The ligand transfer F* + AlCl(CH3)2 → CH3* + AlFCl(CH3), which hands CH3 to a top Hf atom (originally bonded to 5 F and 3 O) on F-covered monoclinic HfO2(-111), 18.3 F atoms/nm² (1.31 nm^2 surface supercell) was studied in transition-state theory on RPBE//r²SCAN+rVV10 (remark: r2SCAN+rVV10 missed its lab check on barriers; a higher saddle may lie on the way; other bonds change too; the barrier may be largely the molecule's release from another site; the products lie above the transition state; the starting site has a lower form; the surface is metastable, as it has a lower form; this method's largest rise lies between other states), where its log10 of the rate of crossing the barrier in s⁻¹ (from the gas at 1 Torr, per free site, 150 °C) equals -15.2, its log10 of the rate of crossing the barrier in s⁻¹ (from the gas at 1 Torr, per free site, 250 °C) equals -12.5 and its log10 of the rate of crossing the barrier in s⁻¹ (from the gas at 1 Torr, per free site, 350 °C) equals -10.6.
Ta at an interstitial site in monoclinic zirconia in #14 was studied in DD-RSH-CAM, where its distance from the Ta atom to its nearest neighbour, O (charge +5) equals 1.88 Å, its distance from the Ta atom to its nearest neighbour, O (charge +4) equals 1.94 Å, its distance from the Ta atom to its nearest neighbour, O (charge +2) equals 2.08 Å and its distance from the Ta atom to its nearest neighbour, O (charge +1) equals 2.11 Å.
Diffusion of Mo-site Zr via Mo vacancies in molybdenum (Mo) in #229 (path: the lowest for long-range travel) was studied in DFT-PBEsol, where its migration barrier equals 1.39 eV.
The reaction Si-H* + AsH3 → Si-AsH2* + H2 on H-terminated Si(110) (one H per top-layer Si atom) (simulation cell cross-section 1.25 nm²) was studied in rev-vdW-DF2//r²SCAN+rVV10 (remark: r2SCAN+rVV10 missed its lab check on barriers), where its activation barrier (from the adsorbed state) equals 1.93 eV and its transition-state energy (relative to the separated reactants) equals 1.77 eV.
the transition state of the gas-phase reaction Si(CH3)3(NHSi(CH3)3) + HOSiH2OSiH2OH → Si(CH3)3(OSiH2OSiH2OH) + Si(CH3)3(NH2) (singlet path; second reactant: a molecular model of a pair of neighbouring silanols; surface modeled: silica) was studied in ωB97X-D3(BJ), where its H-N distance (forming bond) equals 1.04 Å and its H-N Mayer bond order (forming bond) equals 0.84.
Within DFT-r2SCAN, an H atom (neighbours Zn at 1.78 Å (which has 4 O), In at 1.84 Å (4 O); nearest O at 2.58 and 2.61 Å) at an O vacancy holding two H (charge 0; as two H on metals; the missing O was bonded to 2 In and 1 Zn; nearest metals In at 2.1 Å, In at 2.5 Å, Zn at 2.5 Å, Zn at 2.6 Å and Zn at 3.7 Å) in reduced-density amorphous InGaZnO4 (ρ = 4.75 g cm⁻³) (remark: such values missed their lab check, which had only other elements; a learned potential made the glass) is found to have a quadrupole coupling C_Q of ²H of 0.044 MHz and a field-gradient asymmetry η of 0.69.
Within optB88-vdW//rev-vdW-DF2, CH3CN on Ni(111) (remark: the same calculation in rev-vdW-DF2 missed its lab check) is found to have an adsorption energy (negative if bound) of -1.47 eV and a formation energy (against CH4(g), NH3(g) and H2(g)) of 1.83 eV.
the gas-phase reaction AlH3(N(CH3)3) → AlH3 + N(CH3)3 was studied in a collision-limit estimate on ωB97M(2)//PBE0-D3(BJ) with Lindemann falloff (remark: not checked against measurements), where its log10 of an upper bound on the rate constant in s⁻¹ (300 °C, in 100 Pa of N2) equals 4.2.
Within RPBE-D3//r²SCAN+rVV10, AlMe2Cl adsorbed on α-quartz SiO2(0001) with 9.7 F per nm² (coverage 0.70 per nm², intact) (remark: not checked against measurements; at best metastable, as a reacted form is lower in r2SCAN+rVV10) is found to have an adsorption energy (against half a free [AlMe2Cl]2 molecule) of 0.21 eV.
Within ωB97M-V//ωB97X-D3(BJ), the gas-phase silylation MoO2(acac)2 + Si2H6 → MoO2(SiH3)(acac) + SiH3OC(CH3)(CHC(CH3)(O)) (acac: acetylacetonate) (remark: not checked against measurements; part of the path wasn't followed, so the barrier may be higher) is found to have an activation enthalpy at 298 K (from separated reactants, singlet path) of 162.2 kJ/mol.
Within rev-vdW-DF2, PF* → F* + P* on Ni-terminated δ-Ni2Si(100) (b < a < c setting) is found to have a F-P distance in the transition state (breaking bond) of 1.95 Å, a magnitude of the transition state's imaginary frequency (rigid slab) of 229 cm-1, a net Bader charge on the adsorbate in the transition state of -0.52 e and a zero-point correction to the forward barrier of -0.03 eV.
the reaction CHC* → C2* + H* on Co/Si-terminated CoSi(100) was studied in optB88-vdW//rev-vdW-DF2 (remark: not checked against measurements), where its reaction energy (each species adsorbed separately) equals 0.58 eV.